Computed values

cubic MgIrPtZn [No. 216], Pd substitutional on Pt (PdPt), 1 in 8 by DFT (r2SCAN) -> substitutional energy 0.24 eV
MoSi2-type Cr2Al by DFT-PBEsol -> N(E) within ~0.4 eV of E_F 0.778 states/eV per atom
Pt5S2Se6Te2 [Cm], neutral Pt vacancy (next to 4 Se and 2 Te), 30-atom cell, from the pure elements by OFR2 (remark: doubtful: it includes the strain energy of another functional's geometry) -> defect formation energy 2.74 eV
cubic Co3CdN [No. 221] by hybrid DFT (HSE06) -> largest local spin magnetic moment μ_spin 1.405 Bohr magnetons
(11-20)-oriented hexagonal Ta3AsP2 surface [No. 187], 5.0 Å film by DFT-PBEsol -> surface energy γ 2.44 J/m^2
KPbP [P63mc], (11-20) surface, 8.3 Å film by hybrid DFT (HSE06) -> theoretical minimum vertical band gap 0.928 eV
(110)-oriented monoclinic Pb3Sn3SeTe5 surface [No. 10], 11.6 Å film by DFT-PBEsol -> theoretical minimum vertical band gap 0.193 eV
(001)-oriented tetragonal ScPd4As2 surface [No. 136], 10.0 Å film by DFT-PBEsol -> work function Φ 4.67 eV
(001)-oriented monoclinic La5Ir2 surface [No. 15], 7.3 Å film by DFT (r2SCAN) -> mean nearest-neighbor separation 2.768 Å, z_max − z_min of the slab's atomic positions 5.878 Å, shortest interatomic distance 2.688 Å
(001)-oriented tetragonal K2UO4 surface [No. 139], 6.6 Å film by hybrid DFT (HSE06) -> theoretical bandgap 4.02 eV
Sc6ZnAl5 [Cmmm], (010) surface, 7.1 Å film by hybrid DFT (HSE06) -> N(E) within ~0.2 eV of E_F 0.600 states/eV per atom
orthorhombic HfSnSi2O8 [No. 65], neutral Hf on the Si site (HfSi), 24-atom cell by B1WC -> theoretical widest DOS gap near the Fermi level E_F 4.823 eV, theoretical electronic gap between occupied and empty levels 4.823 eV
(10-10)-oriented hexagonal ScZr8 surface [No. 191], 14.9 Å film by DFT (r2SCAN) -> N(E) within ~0.2 eV of E_F 1.115 states/eV per atom
ScPd7As2 [I4/mmm] by DFT-PBEsol -> mean atomic volume 15.9 A^3/atom
kesterite Cu2ZnGeS4 [No. 82], Sn substitutional on Zn (SnZn), 1 in 5 by DFT (r2SCAN) -> substitutional energy 2.54 eV
hexagonal Zr2Ru12Si7 [No. 174], Hf substitutional on Zr (HfZr) (18-fold site), 1 in 4 by DFT (r2SCAN) -> substitutional energy 0.33 eV
hexagonal ZrCuGa [No. 187] by MACE-MPA-0 (machine-learned potential) -> shear modulus (VRH average) 60.36 GPa, Young's modulus (Voigt–Reuss–Hill average) 151.7 GPa, stiffness matrix element C11 222.0 GPa, stiffness matrix element C12 76.27 GPa, stiffness matrix element C13 70.26 GPa, stiffness matrix element C33 112.2 GPa
monoclinic TaWO4 [No. 8], 2D form, 1 layer by rVV10 -> theoretical bandgap 0.00 eV
trigonal ordered Mg0.125Cd0.5Hg0.375S [No. 156], Sb substitutional on Hg (SbHg) (site 3 of 3), 1 in 9 by AM05 (remark: doubtful: the moment doesn't fit the electron count, so bands are partly filled on this k-mesh) -> total magnetic moment per cell 0.556 Bohr magnetons, largest local spin magnetic moment μ_spin 0.288 Bohr magnetons
CsK2PdF5 [P4/mbm] by hybrid DFT (HSE06) -> unit-cell edge length a 7.425 Å, length of lattice vector c 6.294 Å
(110)-oriented tetragonal V8Au surface [No. 139], 6.3 Å film by HISS -> work function Φ 4.59 eV
δ-Pd2Al3, As substitutional on Al (AsAl) (11-fold site), 1 in 27 by DFT (r2SCAN) -> substitutional energy 1.29 eV
(11-20)-oriented hexagonal WMo2CrN4 surface [No. 187], 7.0 Å film by DFT-PBEsol -> work function Φ 4.43 eV
(101)-oriented tetragonal YCu4Al2 surface [No. 139], 4.0 Å film by DFT (r2SCAN) -> N(E) within ~0.2 eV of E_F 0.490 states/eV per atom
Sr4HgPb2 [R-3m] by r2SCAN+rVV10 (remark: doubtful: the gap is so narrow that the bands may be inverted) -> m_h* (harmonic average over directions) 0.172 m_0
RuCuGa2 [P4/mmm], (110) surface, 8.8 Å film by LDA (VWN) -> N(E) within ~0.2 eV of E_F 0.490 states/eV per atom
hexagonal W3Cr2N5 [No. 187], neutral Cr vacancy defect (VCr), 40-atom cell by rMS-RPBEl (remark: doubtful: the cells may be in different spin or electronic states, so their differences needn't come from the stated change) -> N(E) within ~0.4 eV of E_F 0.441 states/eV per atom
(110)-oriented tetragonal CrNi5Zn4 surface [No. 123], 3.6 Å film by DFT (r2SCAN) -> work function Φ 4.56 eV
tetragonal Sc4CoCu3 [No. 123] by HISS -> theoretical bandgap 0.00 eV
In2Al2PSb3 [Pm], neutral Al-on-P antisite, 32-atom cell, from the pure elements by PET-OMat-S (machine-learned potential) -> defect formation energy 1.78 eV
tetragonal BaNiZnAs2 [No. 119] by hybrid DFT (HSE06) -> theoretical bandgap 0.00 eV
monoclinic LaY3O6 [No. 8] by DFT (LDA) -> m_h* (harmonic average over directions) 1.049 m_0